Ru(0001), with a quarter layer of O in hcp hollows (2×2), C atom (bonded to 2 H and 2 C; one of 2 alike) of intact adsorbed Ru(EtCp)2, coverage 0.99 per nm² by r2SCAN ΔSCF on r2SCAN+rVV10 geometries (remark: its lab check passed, but had no case like this) -> core-level C 1s binding energy (from the Fermi level, calibrated to one measured line) 284.91 eV
a regular Si-O bond near the interface of amorphous SiO2 on amorphous InGaZnO4, 0.1 Å into the amorphous InGaZnO4 from interface 2, total charge 0, reaction: Si-O + H2O → Si-OH + H-O by r2SCAN (remark: one path at one site in one model; not checked against measurements) -> energy of the initial state relative to the neutral site alone and H2O in the gas 0.21 eV, energy of the transition state relative to the neutral site alone and H2O in the gas 1.76 eV
RhF5 (P21/c) by rev-vdW-DF2 (remark: not checked against measurements; open d shells are described poorly without a U) -> harmonic enthalpy of formation at 298 K (from solid Rh and F2 gas at 1 bar) -1.395 eV/atom
reaction Ga(NH$_{2}$)$_{3}$(g) + e⁻ → Ga(NH$_{2}$)$_{2}$(g) + NH$_{2}$⁺(g) + 2e⁻ by PBE0-D3(BJ)//ωB97X-D3(BJ) (remark: not checked against measurements) -> thermochemical threshold energy at 0 K 14.78 eV